Compound	Space group	Functional	Result
B2 PdAl	Pm-3m	DFT-PBE	shear elastic modulus 52 GPa; E-modulus 139 GPa
Na<sub>3</sub>Mn<sub>3</sub>BiP<sub>2</sub>	C2/m, monoclinic	DFT-r2SCAN	maximum local magnetic moment 3.91 Bohr magnetons; μ<sub>0M</sub> 0.00 T; min(E<sub>non</sub>-FM) − E<sub>FM</sub> -449 meV per magnetic atom
K<sub>2</sub>MnPt<sub>2</sub>	Ibam, orthorhombic	DFT-r2SCAN	ρ<sub>calc</sub> 5.89 g/cm³; cohesive energy of the solid 3.29 eV per atom
HgTlSi<sub>5</sub>As<sub>3</sub>	R3m, rhombohedral	r2SCAN+rVV10	shear elastic modulus 18 GPa; E-modulus 45 GPa
HfPdGe	Pnma, orthorhombic	DFT-r2SCAN	average volume per atom 16.8 Å³ per atom
ilmenite-type MgSnO3	R-3	vdW-DF-cx	ΔH<sub>f</sub> -2.21 eV per atom
DyIr₂B	P6₂22	DFT-PBE	average volume per atom 15.8 Å³ per atom
wurtz-stannite Cu<sub>2</sub>FeSiS<sub>4</sub>	-	DFT-HSE06	theoretical smallest direct band-gap energy E<sub>g</sub>,dir 2.61 eV